Simulation summary

amorphous HfO2 with 6.7 OH per nm², reaction C8H11O2Si* + H* → C6H6 + C2H6O2Si* at a full inhibitor layer of trimethoxy(phenyl)silane (bound by SiPh(OMe)3 + H* → SiC8H11O2* + CH4O; 2.5 per nm²), 1.19 nm² cell
functional: transition-state theory on HSE06-D3(BJ)//r²SCAN+rVV10
remark: r2SCAN+rVV10 missed its lab check on layers' densities and losses; one patch of a glass that a learned potential made; other bonds change too; with estimated vibrations
log10 of the rate constant of the forward reaction in s⁻¹ (250 °C): -4.8